crystal; system; functional; remark; Co-P bond length in the transition state (breaking bond) [angstrom]; magnitude of the TS imaginary frequency with the slab atoms held fixed [cm⁻¹]; net QTAIM charge on the adsorbate in the transition state [e]; ΔZPE‡ (forward) [eV]
reaction Co(PF3)* → Co* + PF3* on Co/Si-terminated CoSi(100) precovered with 15.4 Si per nm²; supercell area of 1.17 nm²; rev-vdW-DF2; "the barrier may be too high, as the path starts above the reactants' lowest state; the surface itself rearranges"; 2.90; 76; -0.61; -0.04